Crystal & Symmetry & Case & Functional & Vacuum work function [eV] \\
\hline
tetragonal intermetallic LaPd$_4$Sn$_2$ & No. 140 & (1 0 1) face, 14.6 Å thin film & HSE & 4.0 \\
lanthanum palladium germanide (La$_3$Pd$_3$Ge) & - & (010)-oriented film, ~9 Å thick, indexed on the ordered crystal's axes & GGA-PBEsol & 3.4 \\
ordered SnS$_{1.5}$Te$_{0.5}$ & - & neutral S vacancy defect (site 1 of 2) in a sheet, 36-atom supercell & GGA-PBEsol & 5.1 \\
tetragonal gold tin antimonide (AuSn$_5$Sb$_4$) & No. 139 & (1 0 0) face, 4.2 Å thin film & r²SCAN & 4.6 \\